Computed values

reaction CCH2CHCCCHCHC* + O* → CCHCHCCCHCHC* + OH* on the Ir(100) surface; rev-vdW-DF2 (remark: this method missed its lab check; a much lower path may exist); energy barrier measured from the isolated adsorbed reactants 1.36 eV
reaction Rh(CH2CHCHCH2)(Cp)* + O* → Rh(Cp)* + CH2CHCH(CH2)O* on Rh(100); RPBE//rev-vdW-DF2 (remark: an adsorbate's ring lies on the surface, and has nearly left its metal; the saddle is only one stage's, and another may be higher; a lower path, on which other bonds change too, may exist; DFT didn't follow the whole path); energy barrier measured from the isolated adsorbed reactants 2.24 eV
reaction Mo(CH2CHCH2)Cp(CO)2* + O* → MoCp(CO)2* + CH2CH(CH2)O* on Mo(111); r2SCAN+rVV10//rev-vdW-DF2 (remark: the same calculation in rev-vdW-DF2 missed its lab check; a lower path, on which other bonds change too, may exist; the barrier may be far too high, as the path may not begin at the reactant's lowest pose; only an estimate, as no saddle converged); energy barrier measured from the isolated adsorbed reactants 1.49 eV